SevenNet-0 (machine-learned potential) run on NbMoNi2Co4 (Cmmm, orthorhombic) finished: V/N = 12.0 A^3/atom
DFT-HSE06 run on Pb4CdTe5 (I4/mmm, tetragonal), -2% biaxial strain in the (001) plane finished: V/N = 32.1 A^3/atom